First-principles data

Calculations on perovskite CaHfO$_3$(121) with r2SCAN yield a surface energy of 1.48 J/m2.
With r2SCAN, we obtain for Ga$_3$Nb$_2$Ti$_3$(0001) (P6$_3$/mcm, hexagonal) a surface energy of 2.07 J/m2.
With r2SCAN, we obtain for the (001) surface of Ba11Sr4LuO16 (I4/mmm) a surface energy of 0.39 J/m2.
With r2SCAN, we obtain for the (114) surface of Mn2Fe3Al3 (Immm) a surface energy of 1.73 J/m2.
Calculations on Cu$_2$I$_3$Rb(210) (Pnma, orthorhombic) with r2SCAN yield a surface energy of 0.14 J/m2.
With r²SCAN+rVV10, we obtain for Li$_2$O(111) (Fm$\bar{3}$m, cubic) a surface energy of 0.76 J/m2.
Calculations on BaO$_6$SnTe(0001) (P312, trigonal) with r2SCAN yield a surface energy of 0.82 J/m2.
With r2SCAN, we obtain for a (110)-oriented surface of NdPd3S4 (Pm-3n) a surface energy of 0.90 J/m2.
With r2SCAN, we obtain for O$_{48}$Rh$_7$ScSr$_{16}$Ta$_8$(001) (I4/m, tetragonal) a surface energy of 1.38 J/m2.
With r2SCAN, we obtain for SrSi2-type BaSi$_2$(110) a surface energy of 0.76 J/m2.
With r2SCAN, we obtain for Cu$_3$Ta$_4$(11$\bar{2}$3) (P6/mmm, hexagonal) a surface energy of 2.58 J/m2.
Calculations on Sc$_4$Se$_3$Tl(01$\bar{1}$8) (R$\bar{3}$m, rhombohedral) with r2SCAN yield a surface energy of 0.61 J/m2.